crystal	space group	system	functional	remark	result
UFe2Si2	I4/mmm	+2.25% biaxial strain in the (001) plane	SevenNet-l3i5 (machine-learned potential)	-	energy relative to the unstrained cell 14.01 meV/atom; mean in-plane stress, positive in tension 6.733 GPa
monoclinic Ag5In3 intermetallic	C2/m	-	DFT (r2SCAN)	doubtful: the cells may differ in a second way, such as a distortion that only some of them made, so their differences needn't come from the stated change	density 9.417 g/cm³; mean distance to the nearest neighbour 2.901 Å; lattice constant a 9.712 Å; lattice constant b 3.331 Å; lattice constant c 9.914 Å; β of the conventional cell 103.6 °
monoclinic Pb4PSbBr2	P2/m	-	DFT-PBEsol	-	formation energy -0.38 eV per atom
hexagonal PbGeTeO6	P-6c2	-	mBEEF	-	calculated smallest direct gap 3.087 eV
orthorhombic lanthanum lutetium oxide (LaLu2O4)	Cmcm	-	rVV10	-	density of states within about 0.4 eV of the Fermi level 0.253 states/eV per atom
trigonal Au3InBi intermetallic	P3m1	-	hybrid DFT (HSE06)	doubtful: it includes the strain energy of another functional's geometry	formation energy -0.05 eV per atom
tetragonal CePt2Al2 intermetallic	P4/nmm	-	SevenNet-0 (machine-learned potential)	without LO-TO splitting	highest zone-center phonon 317 cm⁻¹
1T-VTe2	P-3m1	-3% biaxial strain in the (0001) plane	rev-vdW-DF2	-	magnetic moment 0.20 μB per atom